DFT results

formula  case  functional  remark  result
the reaction MoO2F2* + Zn* → MoO2F* + ZnF* on Mo(110)  -  r²SCAN+rVV10//rev-vdW-DF2  the same calculation in rev-vdW-DF2 missed its lab check; the saddle is only one stage's, and another may be higher; a lower path, on which other bonds change too, may exist; the barrier may be too low, as DFT didn't follow the whole path; DFT didn't follow the whole path  activation barrier with respect to the separately adsorbed reactants 0.87 eV
α-Al2O3(0001) slab with a fluorinated surface holding 15.3 F per nm²  reaction Al* + F* + Hacnac(g) → Al(acnac)* + HF(g) (acnac = 4-iminopent-2-en-2-olate) at a top Al atom (originally bonded to 3 O and 3 F), 1.37 nm² cell  r²SCAN+rVV10  not checked against measurements  reaction energy ΔE for taking up the ligand 1.62 eV
clean Si(100)-p(2×2) with buckled dimers  reaction SiH4 → SiH3* + H*, 1.18 nm² cell, gas at 10 Pa  transition-state theory on HSE06-D3(BJ)//r²SCAN+rVV10  r2SCAN+rVV10 missed its lab check on sticking probabilities; a lower path may exist  Arrhenius activation energy of the surface reaction starting from the adsorbed state at 250 °C 0.30 eV; log10(k/s⁻¹) from the adsorbed state at 250 °C 9.2; decadic logarithm of the reverse reaction rate constant, k in s⁻¹, at 250 °C -6.9; decadic logarithm of the reaction probability per incident molecule at 250 °C -1.0
hexagonal La2O3  N substituting for O, charge 0, spin 1/2, on the O site with 6 La at a mean 2.73 Å, about D3d symmetry, nucleus: La with 7 O at 2.36 to 2.74 Å, 4.78 Å from the atom with the most spin, mean of 6 alike  HSE06  the isotropic part lacks core polarization  ¹³⁹La isotropic hyperfine coupling constant 0.48 MHz; b(¹³⁹La) (A∥ = a_iso + 2b) 0.21 MHz
the aqueous cleavage of the Ge-Si bond of GeH2(SiH3)-SiH3 (a cluster model of SiGe) by water (helped by HF)  3 further explicit waters, etchant at 1 mol/L, direct path with no adduct  PBE0-D3(BJ)/SMD//B3LYP-D4  this method missed its lab check; the change with temperature is unreliable; ωB97M-V's barriers for Ge and SiGe are far above those from measured etch rates  lg(k/s⁻¹) per bond from Eyring theory at 80 °C and c(etchant) = 1 mol/L -15.8
amorphous InGaZnO4 generated with a cooling rate of 270 K/ps  O atom (bonded to 1 Ga and 2 Zn at 1.84 to 1.92 Å), defect-free, quenched sample 1  r²SCAN with semicore states  such values missed their lab check; a learned potential made the glass  C_Q(¹⁷O) 4.82 MHz
dissociation of adsorbed SiHCl3 into SiCl3* and H* on Si-terminated t-WSi2(112) (tetragonal)  -  RPBE//rev-vdW-DF2  the reactant is unbound in this method, so this means little  transition-state energy relative to the adsorbed reactant 0.64 eV
gaseous SiMe(NiPr2)  name: (diisopropylamido)(methyl)silicon  ωB97M-V//ωB97X-D3(BJ)  not checked against measurements; the ion is at best metastable  adiabatic electron affinity (AEA) -0.25 eV